ωB97X-D3(BJ) gives the gas-phase ligand exchange TaH3Cp2 + SiH3N(CH3)2 → TaH2(N(CH3)2)Cp2 + SiH4 a r(Ta–H) of the reacting bond in the first reactant of 1.77 Å, a MBO(Ta–H) for the reacting bond in the first reactant of 0.92, a first reactant's Hirshfeld charge on tantalum of 0.25 e, a R_Si–N (reacting bond in reactant 2) of 1.72 Å, a Mayer bond index for the Si-N bond that reacts in the second reactant of 1.11 and a Hirshfeld partial charge on the Si atom of the second reactant of 0.34 e.
ωB97X-D3(BJ) gives the gas-phase ligand exchange TaH(CH3O)4 + SiH4 → TaH2(CH3O)3 + SiH3OCH3 a length of the new tantalum–hydrogen bond in the first reaction product of 1.79 Å, a MBO(Ta–H) for the new bond in the first product of 0.98, a Hirshfeld partial charge on the Ta atom of the first product of 0.70 e, a length of the newly formed Si–O bond in the second product of 1.65 Å, a second-product Mayer bond order for the newly created Si–O bond of 1.13 and a Hirshfeld charge of the silicon atom in the second product of 0.38 e.